Simulation summary

Al(CH₃)₃* → Al(CH₃)₂* + CH₃* on N(CH₃)₂-precovered Mo(321) (3.6 N(CH₃)₂/nm²), 1.11 nm² cell; harmonic transition-state theory on rev-vdW-DF2 (remark: this method missed its lab check on clean surfaces' barriers; the layer rearranges into a higher form than its reference, and a lower one may exist; may be too fast, as any rise to the separated fragments isn't counted); decadic logarithm of the reactive sticking coefficient at 300 °C in the absence of blocking by the layer: -2.8
the reaction H2O* → OH* + H* on Ru(10-15) precovered with 2.4 Me-amd per nm², 1.69 nm² cell, Me-amd: N,N'-dimethylacetamidinate; harmonic transition-state theory on rev-vdW-DF2 (remark: this method missed its lab check on clean surfaces' barriers; any barrier to entering the layer is left out); decadic logarithm of the reactive sticking coefficient at 300 °C in the absence of blocking by the layer: -1.9